Simulation summary

## TiTa2Ru3 [P4/mmm]
MACE-MPA-0 (machine-learned potential) results
mean atomic volume: 15.5 A^3/atom

## AlNbPtRu [P4mm, #99]
PET-MAD-S 1.6 (machine-learned potential) results
frequency of the lowest Γ-point optical mode (negative values denote imaginary frequencies): 94.71 1/cm

## Ta [Im-3m, #229], biaxial ε_∥ = +1.5%, (001) plane
r2SCAN results
room-temperature resistivity: 15.5 μΩ-cm
observed: unstrained Ta (Im-3m): resistivity 12.3 μΩ cm (293 K)

## B2 CuY
PBEsol results
density: 6.308 g/cc
average nearest-neighbour interatomic distance: 2.965 Å
lattice parameter a: 3.424 Å
mean bond length between the Cu site and its 8 nearest neighbours: 2.965 Å
observed: a = 3.477 Å (CsCl type)